Simulation summary

compound, space group, system, theory, remark, result
tetragonal Cr-Al compound Cr₃Al₄, I4/mmm, "neutral Al monovacancy (next to 8 Al and 6 Cr), 35-atom supercell", r2SCAN, doubtful, mean outward shift of the defect site's first shell of neighbours -0.021 Å; largest shift of a host atom 0.125 Å
trigonal Nb₂MoAlC₂ (niobium molybdenum aluminum carbide), P3m1, "neutral Mo monovacancy (3-fold site), vs. pure elements, 48 atoms/cell", r²SCAN+SOC, doubtful: it includes the strain energy of another functional's geometry, defect formation energy 1.15 eV
MnCu4In, P63mc, "(10-10) surface, 8.4 Å film", PBEsol, -, net moment 0.66 μB/atom
SrLa2InN, P4/mmm, "neutral Sr vacancy, 30-atom cell, from the pure elements", r2SCAN, -, defect formation energy 1.93 eV
tetragonal Nb-Pd-Al compound NbPd₂Al₃, P4/mmm, "(1 0 1) slab, film thickness 11.3 Å", PBEsol, -, surface energy 1.98 J/m2
monoclinic InGa₇P₅As₃, Pm, "neutral As-on-P antisite (site 3 of 5), vs. pure elements, 32 atoms/cell", r²SCAN+D4, -, defect formation energy 0.12 eV
orthorhombic Co-Pt compound CoPt₅, Cmmm, "(0 1 0) slab, film thickness 17.4 Å", N12, -, net moment 0.56 μB/atom
cubic manganese aluminum, Pm3̄m, "substitutional Ni impurity at the Al site, 1/16 substitution", r2SCAN, -, density of states within about 0.4 eV of the Fermi level 0.631 states/eV per atom; spin polarisation near the Fermi level -22.63 %; net spin moment of the cell 46.67 μB; largest spin moment on one atom 3.018 μB
hexagonal W-Rh compound WRh₃, P6₃/mmc, "substitutional Si impurity at the Rh site, 1/18 substitution", PBEsol, doubtful, substitution energy -0.10 eV
rhombohedral CsRb₂Ag₃BiSb, R3m, -, PET-MAD-S 1.6 (machine-learned potential), -, volume 35.6 Å³/atom
hexagonal Mn₃Ge (manganese germanide), P6₃/mmc, "substitutional Be impurity at the Ge site, with 16.7% beryllium", r2SCAN, -, density of states within about 0.4 eV of the Fermi level 0.689 states/eV per atom; spin polarisation near the Fermi level -34.71 %; net spin moment of the cell 60.9 μB; largest spin moment on one atom 3.506 μB
Co4Pt3Pd, P4/mmm, "Fe substituting for Pt (site 2 of 2), 16.7% Fe", TM, -, density of states within about 0.4 eV of the Fermi level 0.978 states/eV per atom; spin polarisation near the Fermi level -61.60 %; net spin moment of the cell 20.35 μB; largest spin moment on one atom 2.894 μB
rhombohedral Ag₂ZrCl₆ (silver zirconium chloride), R3̄, "(0001) slab, film thickness 11.7 Å", HSE12s, -, theoretical smallest direct gap 4.270 eV
orthorhombic Au-Ag compound Au₅Ag, Cmmm, "(1 0 0) slab, film thickness 12.4 Å", PBEsol+D3(BJ), -, density of states within about 0.2 eV of the Fermi level 0.265 states/eV per atom
tetragonal Nb-Au compound Nb₇Au, P4/mmm, "neutral Au-on-Nb antisite (site 2 of 3), Au-rich limit, 32-atom supercell", PBEsol, -, defect formation energy 0.27 eV
monoclinic Ba₃ZnInGe₂ (barium zinc indium germanide), C2/c, -, SOGGA, -, density of states within about 0.4 eV of the Fermi level 0.633 states/eV per atom
monoclinic SrHOI, C2/m, "substitutional Rb impurity at the Sr site, 1/8 substitution", TM, doubtful, net spin moment of the cell 0.331 μB; largest spin moment on one atom 0.085 μB
tetragonal Mg-Cu-Zn compound Mg₄CuZn, I422, -, r2SCAN, -, volume 18.5 Å³/atom
hexagonal Fe-Pt compound FePt₅, P6̄2m, "(101̄0) slab, film thickness 4.1 Å", HSE03, -, work function 4.95 eV
tetragonal Ga₅PAs₂Sb₂, I4̄m2, -, PBEsol, -, volume 24.4 Å³/atom
orthorhombic Na₂ZnSn₂S₆ (sodium zinc tin sulfide), Fdd2, "substitutional Sb impurity at the Sn site, 1/8 substitution", LDA, doubtful: it includes the strain energy of another functional's geometry, substitution energy 1.25 eV
monoclinic Li-Ag-Au compound Li₃Ag₄Au₄, Cm, -, r2SCAN, -, density 11.36 g/cm³; mean distance to the nearest neighbour 2.818 Å; lattice constant a 9.045 Å; lattice constant b 4.064 Å; lattice constant c 10.20 Å; β of the conventional cell 104.7 °
monoclinic Ga₃Al₂N₂Sb₃, Cm, -, r2SCAN, -, shortest distance between two atoms 1.958 Å
tetragonal Sc-Pd-Cu compound Sc₂PdCu₂, P4/mbm, "(1 0 1) slab, film thickness 12.3 Å", r²SCAN+rVV10, -, surface energy 1.62 J/m2
Ta8Ru, I4/mmm, -, r2SCAN, -, lattice constant a 9.845 Å; lattice constant c 3.248 Å; density 16.34 g/cm³; mean distance to the nearest neighbour 2.810 Å; mean distance from Ta to its 8 nearest neighbours 2.838 Å
monoclinic Be₂Hg₈Se₆Te₃S, C2, -, r2SCAN, -, mean distance from Te to its 4 nearest neighbours 2.702 Å; mean distance from S to its 4 nearest neighbours 2.583 Å
tetragonal Y-Ir-Zn compound Y₅IrZn₄, P4/mmm, "(1 1 0) slab, film thickness 7.4 Å", PBEsol, -, density of states within about 0.2 eV of the Fermi level 0.847 states/eV per atom
Sb2Se2Te, R-3m, -, HSE06, -, theoretical widest gap near the Fermi level 0.793 eV; theoretical gap between filled and empty levels 0.793 eV
Ba2Pt, R-3m, -, SevenNet-l3i5 (machine-learned potential), -, lowest optical phonon at the zone centre (negative if imaginary) 60.89 cm⁻¹
tetragonal silicon disulfide, I4̄2d, -, r2SCAN, -, elastic constant C44 36.68 GPa; Poisson's ratio (Hill average) 0.207; longitudinal speed of sound in a polycrystal 5.108 km/s; transverse speed of sound in a polycrystal 3.106 km/s; elastic Debye temperature 363.0 K
monoclinic Bi₃AsSe₃, P2₁/m, "(0 1 0) slab, film thickness 10.5 Å", r²SCAN+D4, doubtful: it includes the strain energy of another functional's geometry, surface energy 0.55 J/m2
trigonal W₃ReS₇Se, P3m1, "substitutional Te impurity at the S site (site 7 of 7), 1/21 substitution", SOGGA11, -, density of states within about 0.4 eV of the Fermi level 0.224 states/eV per atom